## NH2- and H-covered (10-10) face of AlN (one NH2 on each topmost aluminum, one H on each topmost nitrogen), etch step *Al + *NH2 + HF(g) + NH3(g) → *Al-F + NH3(g) + NH3(g) (HF turning NH2 into NH3, with NH3 as the proton's relay), 0.93 nm² supercell
HSE06-D3(BJ)//r²SCAN+rVV10 results
remark: not checked against measurements; includes a rearrangement after desorption
desorption energy of both gaseous products: 0.01 eV

## α-cristobalite SiO2(101) with 4.9 single silanols per nm², band of the Si-O stretch of OH bonded to Si (mixed with the motion of the slab's own bonds; bend of OH bonded to Si; the higher in wavenumber of 2 such; 2 modes per cell) at the reacting site after the step O-HfBr3* + H2O → O-HfBr2(OH)* + HBr (earlier: HfBr4 binds at O-H and loses Br as HBr), 1.6 nm² cell
DFT-PBEsol results
remark: not checked against measurements; the product may have lower forms; rough, from few k-points
infrared intensity (per cell, summed over both in-plane directions): 150 km/mol

## GaSb [F-43m, cubic], oxygen interstitial at the Sb-core 30-degree Shockley partial, Burgers vector 1/6⟨112⟩, line along ⟨110⟩, glide plane (111), core structure: glide set, with its core atoms paired along the line, one defect per 17.3 Å of line
DFT (r2SCAN) results
remark: this method missed its lab check in Si
binding energy to the dislocation (positive if they attract, Fermi level 0.09 eV above the valence band): 0.61 eV
binding energy to the dislocation (positive if they attract, Fermi level 0.36 eV above the valence band): 0.71 eV

## clean Si0.75Ge0.25(001)-(2×1) surface, pseudomorphically strained to Si (−1.0% strain), reaction Te (adatom) + Si (top layer) → Te (top layer) + Si (adatom) (an adatom's exchange into the top layer), surface cell area 2.36 nm²
RPBE//r²SCAN+rVV10 results
remark: not checked against measurements; a bare dimer is flat rather than buckled in some state; one random arrangement of the alloy
activation barrier (largest rise from a minimum to a saddle): 2.01 eV
reverse barrier (largest rise from a minimum to a saddle): 1.11 eV

## interstitial Ge near the interface of HfO2/SiO2 on Si0.75Ge0.25(001) strained to Si, 0.9 Å into the Si0.75Ge0.25 from interface 4, the lower (001) face of Si0.75Ge0.25 against SiO2, bonded to 3 O at charge +2, bonded to 2 Si at charge -1
HISS results
remark: one site in one model; one charge is only metastable; the same calculation in HSE06 missed its lab check
transition level above valence band of Si0.75Ge0.25 (0/-1): 1.94 eV

## MoN [Pnma, orthorhombic], C bound to the Mo vacancy, 1 N neighboring C, with off-lattice displacement of host N
RPBE on rescaled r²SCAN geometries results
remark: not checked against measurements
binding energy of interstitial C to the vacancy (positive if they attract, without zero-point energy): 0.60 eV
binding energy of interstitial C to the vacancy (positive if they attract, with zero-point energy from r2SCAN): 0.58 eV

## sapphire (Al2O3), substitutional Mg on the Al site paired with substitutional Ga on the Al site, charge +2, spin 3/2, about C1 symmetry, nucleus: Ga with 6 O at 1.87 to 2.08 Å, part of the defect, 4.92 Å from the atom with the most spin
r²SCAN on HSE06 geometries results
remark: the sign means little, as η is near 1
quadrupole coupling eQVzz/h of ⁶⁹Ga: 12.6 MHz

## metal-ferroelectric-metal stack of (111)-oriented Pca2_1 Hf0.5Zr0.5O2 and Rh(111) electrodes at zero bias, 6 cation planes thick, ordered alloy, fcc Rh strained to fit the film, abrupt single-domain model, polarization counted from cubic fluorite, with 1 O removed for each outermost cation at its top interface
LDA on r²SCAN+rVV10 geometries results
remark: not checked against measurements; such voltages were far off in lab checks, mostly with the wrong sign
built-in voltage (top electron barrier minus bottom, at zero displacement field): -0.45 V